First-principles data

cubic AsGa [No. 216], uniaxial tension along [111] superimposed on a constant hydrostatic pressure of 8 GPa, other stress components relaxed, stress and strain relative to the hydrostatic state | PBEsol | true tensile stress (at 15% tensile strain): 19.2 GPa | true tensile stress (at 17.5% tensile strain): 20.7 GPa | true tensile stress (at 20% tensile strain): 21.5 GPa | true tensile stress (at 22.5% tensile strain): 21.7 GPa | true tensile stress (at 25% tensile strain): 21.5 GPa | true tensile stress (at 27.5% tensile strain): 21.1 GPa
a-InGaZnO$_{4}$, O atom (bonded to 1 In, 1 Ga and 2 Zn; 3.61 Å from the defect) at an O vacancy (charge 0; the missing O was bonded to 1 In and 3 Zn; nearest metals In at 1.6 Å, Zn at 1.8 Å, Zn at 2.2 Å, Zn at 2.6 Å and In at 3.2 Å) | LAK on r2SCAN geometries (remark: such values missed their lab check; a learned potential made the glass) | quadrupole coupling C_Q of ¹⁷O: -2.85 MHz
L11 CuPt | r2SCAN (remark: not checked against measurements) | product ρλ of resistivity and mean free path (constant mean free path, along a): 6.73 ×10⁻¹⁶ Ω m² | product ρλ of resistivity and mean free path (constant mean free path, along c): 15.2 ×10⁻¹⁶ Ω m² | product ρλ of resistivity and mean free path (constant mean free path, averaged over directions): 8.27 ×10⁻¹⁶ Ω m²
wurtzite AlN containing 33.3 at.% antimony relative to total cations, zero external stress, random alloy modelled by one Al$_{32}$Sb$_{16}$N$_{48}$ SQS | HSE06 | longitudinal sound speed along c at open circuit: 7.41 km/s
amorphous phase of In-Ga-Zn-O with 3:1:2 cation stoichiometry, Zn atom (bonded to 4 O; to 5 O without the defect; 3.26 Å from the defect) at interstitial H (charge -1; as a hydroxyl; nearest metals In at 2.7 Å, In at 2.8 Å, In at 2.8 Å, Ga at 2.9 Å and Zn at 3.3 Å) | r2SCAN (remark: not checked against measurements; a learned potential made the glass; it may ionize in a larger cell; metals trap two of the electrons, and in HSE06 such forms are almost never as stable as charge +1; without the cell's charged background, about 0.2 eV higher per unit of positive charge; with the core hole its sign may differ) | initial-state Zn 1s binding-energy shift (relative to its element's mean in the defect-free film): -0.25 eV | initial-state Zn 1s binding-energy shift (relative to the same atom without the defect): 0.12 eV
one Pd atom on free-standing monolayer 1H-MoS2 with O in place of one S of the upper face | rev-vdW-DF2 on r2SCAN+rVV10 geometries (remark: the same calculation in r2SCAN+rVV10 missed its lab check) | binding energy (at its deepest site, against the free atom, positive if bound): 2.35 eV | energy relative to an adatom on the pristine sheet (at its deepest site): -0.01 eV
c-[C(CHCH$_{2}$)CHCHCHCHCH]* + O* → c-[C(CHCH)CHCHCHCHCH]* + OH* on Ru(10$\bar{1}$5) | RPBE//rev-vdW-DF2 (remark: not checked against measurements) | reaction energy (each species adsorbed separately): 0.47 eV
dissociative electron attachment to gas-phase SiH$_{2}$(SH) yielding H⁻ and SiH(SH) | CCSD(T)//ωB97X-D3(BJ) (remark: not checked against measurements) | thermochemical threshold energy at 0 K: 1.54 eV
gas-phase dissociation Si(NEt2)(OMe)2 → Si(OMe)2 + NEt2 | ωB97M-V//ωB97X-D3(BJ) (remark: not checked against measurements) | bond dissociation energy at 0 K: 1.73 eV
C54 Si$_{2}$Ti [No. 70], Ga$_\text{Si}$ | PBEsol (remark: not checked against measurements) | change in formation energy at a hydrostatic volume change of -1.5%: 48 meV | change in formation energy at a hydrostatic volume change of +1.5%: -47 meV | change in formation energy at -2% biaxial strain in the (001) plane: 99 meV | change in formation energy at +2% biaxial strain in the (001) plane: -90 meV | change in formation energy at -1% strain under uniaxial stress along [100]: 22 meV | change in formation energy at +1% strain under uniaxial stress along [100]: -22 meV
amorphous phase of In-Ga-Zn-O with 4:2:3 cation stoichiometry, O atom (bonded to 3 In and 1 Zn; 3.35 Å from the defect) at an O vacancy holding one H (charge +1; as H on metal; the missing O was bonded to 1 In, 1 Ga and 2 Zn; nearest metals Zn at 1.8 Å, Zn at 2.1 Å, In at 2.5 Å, Ga at 2.9 Å and Zn at 3.4 Å) | r2SCAN (remark: not checked against measurements; a learned potential made the glass; without the cell's charged background, about 0.2 eV higher per unit of positive charge; with the core hole its sign may differ) | initial-state O 1s binding-energy shift (relative to its element's mean in the defect-free film): -0.13 eV | initial-state O 1s binding-energy shift (relative to the same atom without the defect): 0.02 eV
amorphous SiO$_{2}$ with 4.1 OH/nm², band of the wag of CH2 bonded to C and N (mixed with the umbrella of CH3 bonded to C; 2 modes per cell) at the reacting site before the step O-H* + O-Hf(NEtMe)3* → (O)2Hf(NEtMe)2* + HNEtMe (earlier: Hf(NEtMe)4 binds at O-H and loses NEtMe as HNEtMe), simulation cell of 1.5 nm² | PBEsol (remark: not checked against measurements; one small patch, and a learned potential made the glass) | infrared intensity (per cell, field normal to the surface): 5.6 km/mol